InTaO4 (Cmmm) by PBEsol → lowest ω_opt(Γ) (< 0 if imaginary) 38.55 cm⁻¹, mean high-frequency relative permittivity 5.057, n_∞ (orientational average) 2.249
MgNbPt2 (P4/mmm) by r²SCAN → lowest ω_opt(Γ) (< 0 if imaginary) 89.91 cm⁻¹
InGa3Al2Sb6 (Pmm2) by PBEsol → lowest ω_opt(Γ) (< 0 if imaginary) 35.68 cm⁻¹, mean phonon thermal conductivity κ_ph at a temperature of 300 K 14.21 W/(m K), directionally averaged lattice thermal conductivity at 300 K without isotope scattering 14.34 W/(m K)
HfZrAu2 (Pmmm) by PBEsol → lowest ω_opt(Γ) (< 0 if imaginary) 71.32 cm⁻¹, λ_ep 0.853, electron mean free path (EMFP) at 300 K 3.208 nm
CdSe (P42/mnm), sheared by +1.2% between the [110] and [001] axes by bond-order (force field) → lowest ω_opt(Γ) (< 0 if imaginary) 23.07 cm⁻¹
ZrVGe (I4/mmm) by PET-OMat-S (machine-learned potential) → lowest ω_opt(Γ) (< 0 if imaginary) 121.7 cm⁻¹
Hg3ZnTe4 (Pm) by r²SCAN → lowest ω_opt(Γ) (< 0 if imaginary) 13.47 cm⁻¹
CdZnSSe (P3m1) by PBEsol → lowest ω_opt(Γ) (< 0 if imaginary) 26.10 cm⁻¹
Al4SnSiS2 (I-4) by PET-OMat-S (machine-learned potential) → lowest ω_opt(Γ) (< 0 if imaginary) 86.51 cm⁻¹
B33 NiTi by HSE06 → lowest ω_opt(Γ) (< 0 if imaginary) 162.5 cm⁻¹
Rh4GaAl3 (P4/mmm) by MACE-MPA-0 (machine-learned potential) → lowest ω_opt(Γ) (< 0 if imaginary) 110.5 cm⁻¹
In5P2As2Sb (Cm), uniaxial strain ε = +1.6% along [100] by PBEsol → lowest ω_opt(Γ) (< 0 if imaginary) 39.02 cm⁻¹
ZnCd4Se5 (R3m) by r²SCAN → lowest ω_opt(Γ) (< 0 if imaginary) 24.63 cm⁻¹, mean phonon thermal conductivity κ_ph at a temperature of 300 K 4.835 W/(m K), 300 K lattice thermal conductivity (LTC) transverse to the c axis 4.866 W/(m K), directionally averaged lattice thermal conductivity at 300 K without isotope scattering 4.931 W/(m K)
AgPtSb (F-43m) by HSE06 → lowest ω_opt(Γ) (< 0 if imaginary) 124.0 cm⁻¹
CaSnP2 (I-42d) by r²SCAN → lowest ω_opt(Γ) (< 0 if imaginary) 76.65 cm⁻¹, mean high-frequency relative permittivity 8.213, n_∞ (orientational average) 2.866
CdI2-type SnSe2, sheared by +3.38% between the [11-20] and [0001] axes by LDA → lowest ω_opt(Γ) (< 0 if imaginary) 125.1 cm⁻¹
Hf2Au3Ag (P4mm) by PBEsol → lowest ω_opt(Γ) (< 0 if imaginary) 54.64 cm⁻¹
B2NP (P-4m2) by PBEsol → lowest ω_opt(Γ) (< 0 if imaginary) 255.6 cm⁻¹
cubic ZnTe, sheared by +4.5% between the [001] and [110] axes by r²SCAN → lowest ω_opt(Γ) (< 0 if imaginary) 171.3 cm⁻¹, mean high-frequency relative permittivity 7.878, n_∞ (orientational average) 2.807; vs measured: unstrained ZnTe (cubic, point group -43m, F-43m): refractive index = 3.06 (single crystal, at 589 nm); unstrained ZnTe (sphalerite, F-43m): electronic permittivity = 7.28
CdHgZn4Te6 (P3m1) by PET-OMat-S+D3(BJ) (machine-learned potential) → lowest ω_opt(Γ) (< 0 if imaginary) 16.71 cm⁻¹
Nb4PdAg (Cmmm) by HSE06 → lowest ω_opt(Γ) (< 0 if imaginary) 79.81 cm⁻¹
Ti3Cu2 (I4/mmm), in the unit cell of Zr3Cu2 by HSE06 → lowest ω_opt(Γ) (< 0 if imaginary) 96.32 cm⁻¹
RaS2 (C2/c), -1.6% biaxial strain in the (001) plane by HSE06 → lowest ω_opt(Γ) (< 0 if imaginary) 49.94 cm⁻¹
TaWAl2 (Pm) by PBEsol → lowest ω_opt(Γ) (< 0 if imaginary) 126.7 cm⁻¹, λ_ep 0.318, electron mean free path (EMFP) at 300 K 9.051 nm